Simulation summary

At the r2SCAN level, Ti6ON2 in P-31m (remark: metallic, and in good metals electrons carry most of the heat) shows an electronic heat conductivity λ_e at 300 K by the Wiedemann–Franz–Lorenz law of 15 W m-1 K-1, a K/μ of 1.86, a v_l of 8.14 km s⁻¹, a transverse speed of sound of 4.56 km s⁻¹, a mean acoustic wave velocity of 5.07 km s⁻¹, a Debye temperature of 655 K and a κ_min of 1.8 W m-1 K-1. At the r2SCAN level, Sc2RuIn in P4/mmm (remark: metallic, and in good metals electrons carry most of the heat) shows an electronic heat conductivity λ_e at 300 K by the Wiedemann–Franz–Lorenz law of 54 W m-1 K-1, a K/μ of 1.84, a v_l of 5.15 km s⁻¹, a transverse speed of sound of 2.89 km s⁻¹, a mean acoustic wave velocity of 3.22 km s⁻¹, a Debye temperature of 357 K and a κ_min of 0.84 W m-1 K-1.